Computed values

orthorhombic Fe<sub>6</sub>Ni<sub>5</sub>Zn (space group Cmmm)
functional: r2SCAN+SOC
spin magnetisation: 1.73 T

tetragonal Sr<sub>3</sub>Ga<sub>2</sub>O<sub>6</sub> (space group I4/mmm)
functional: r2SCAN
elastic constant (C11): 188 GPa
elastic constant (C12): 140 GPa
elastic constant (C13): 64.7 GPa
elastic constant (C33): 222 GPa
elastic constant (C44): 62.6 GPa
elastic constant (C66): 115 GPa

triclinic SrH<sub>2</sub>BrF<sub>8</sub> (space group P-1)
functional: r2SCAN
energy above hull: 95 meV/atom
cohesive energy: 3.18 eV/atom
density: 3.31 g/cm³

monoclinic Ca<sub>3</sub>Ga<sub>2</sub>Bi<sub>4</sub> (space group C2/c)
functional: r2SCAN+rVV10
nearest neighbours (Ga–Bi): 2.71 Å
nearest neighbours (Ca–Bi): 3.12 Å

triclinic C<sub>10</sub>H<sub>10</sub>O<sub>2</sub> (space group P-1)
functional: r2SCAN+rVV10
nearest neighbours (H–O): 0.98 Å
nearest neighbours (C–H): 1.08 Å
nearest neighbours (C–O): 1.24 Å
nearest neighbours (C–C): 1.35 Å

monoclinic Fr<sub>2</sub>Zn<sub>3</sub>F<sub>8</sub> (space group C2/m)
functional: HSE06
calculated band gap: 6.18 eV

orthorhombic KGaOS (space group Pmc2<sub>1</sub>)
functional: r2SCAN
electrons per atom (filled shells, K 3p): 6.0
band centre from the valence band top (filled shells, K 3p): -12.37 eV
electrons per atom (filled shells, Ga 4s): 0.7
band centre from the valence band top (filled shells, Ga 4s): -6.16 eV
electrons per atom (filled shells, Ga 4p): 1.1
band centre from the valence band top (filled shells, Ga 4p): -3.86 eV

trigonal Rb<sub>2</sub>Hf(PO<sub>4</sub>)<sub>2</sub> (space group P-3)
functional: r2SCAN
nearest neighbours (P–O): 1.51 Å
nearest neighbours (Hf–O): 2.06 Å
nearest neighbours (Rb–O): 2.80 Å

monoclinic NiCoSe<sub>4</sub> (space group C2/m)
functional: r2SCAN+rVV10
unscreened plasma energy of free electrons: 3.88 eV
least unscreened plasma energy over polarisations: 3.01 eV
lowest plasmon: 21.35 eV
plasmonic quality −ε1/ε2 at 633 nm: 0.02
sunlight absorbed by an opaque piece: 44 %
daylight through a 10 nm film: 24 %

Ni9Ge2As (space group P4/mmm)
functional: r2SCAN
electrons per atom (filled shells, Ni 3d): 8.9
band centre from the Fermi level (filled shells, Ni 3d): -2.14 eV
electrons per atom (filled shells, Ge 4s): 1.5
band centre from the Fermi level (filled shells, Ge 4s): -10.04 eV
electrons per atom (filled shells, Ge 4p): 3.0
band centre from the Fermi level (filled shells, Ge 4p): -5.13 eV

AgGaSn3 (space group C2/m)
functional: r2SCAN
shear modulus: 8.2 GPa
Young's modulus: 23.4 GPa
Poisson ratio: 0.42
density: 6.92 g/cm³
hydrostatic bulk modulus: 47.7 GPa
universal anisotropy index: 3.3

triclinic C<sub>6</sub>H<sub>6</sub>N<sub>2</sub>O<sub>5</sub> (space group P-1)
functional: r2SCAN+rVV10
nearest neighbours (H–O): 0.98 Å
nearest neighbours (C–H): 1.08 Å
nearest neighbours (C–O): 1.22 Å
nearest neighbours (N–N): 1.32 Å
nearest neighbours (C–N): 1.33 Å

monoclinic MnScF<sub>5</sub> (space group C2/c)
functional: r2SCAN+U
magnetic moment: 0.00 μB per atom

PbFCl-type CaHCl (space group P4/nmm)
functional: r2SCAN
electrons per atom (filled shells, H 1s): 1.7
band centre from the valence band top (filled shells, H 1s): -0.97 eV
electrons per atom (filled shells, Cl 3p): 5.8
band centre from the valence band top (filled shells, Cl 3p): -2.66 eV

monoclinic Ba<sub>2</sub>Au<sub>3</sub>Sn<sub>5</sub> (space group C2/c)
functional: r2SCAN
states at the Fermi level per eV per atom of its element (Ba 5d): 0.23
states at the Fermi level per eV per atom of its element (Au 5d): 0.068
states at the Fermi level per eV per atom of its element (Sn 5s): 0.038
states at the Fermi level per eV per atom of its element (Sn 5p): 0.30

orthorhombic Y<sub>2</sub>HfSe<sub>5</sub> (space group Pnma)
functional: r2SCAN+SOC
r2SCAN gap with the coupling: 1.14 eV

AgSBr (space group C2/m)
functional: r2SCAN+rVV10
nearest neighbours (S–S): 1.97 Å
nearest neighbours (Ag–S): 2.53 Å
nearest neighbours (Ag–Br): 2.67 Å

tetragonal Sr<sub>4</sub>HgTl<sub>3</sub> (space group I4/mmm)
functional: r2SCAN
states at the Fermi level: 0.58 per eV per atom

triclinic AgSbH<sub>2</sub>F<sub>8</sub> (space group P-1)
functional: r2SCAN+rVV10
energy above hull: 40 meV/atom
cohesive energy: 3.50 eV/atom
density: 4.24 g/cm³
formation energy with spin-orbit coupling: -2.015 eV/atom

triclinic Mg<sub>4</sub>FeO<sub>5</sub> (space group P-1)
functional: HSE06
calculated band gap: 2.86 eV

monoclinic Ag<sub>2</sub>In<sub>2</sub>TeSe<sub>3</sub> (space group C2)
functional: HSE06
calculated band gap: 0.93 eV

monoclinic Fe(HF<sub>2</sub>)F<sub>2</sub> (space group C2/c)
functional: r2SCAN+U+rVV10
effective density of valence states at 300 K: 8e+20 per cm³
distance to the next valence band of its spin: 0.01 eV

tetragonal ZrNiIn<sub>5</sub> (space group P4/mmm)
functional: r2SCAN
states at the Fermi level: 0.44 per eV per atom

monoclinic Sr<sub>2</sub>Ca<sub>2</sub>Pd<sub>3</sub> (space group C2/m)
functional: r2SCAN
elastic constant (C46): 0.0 GPa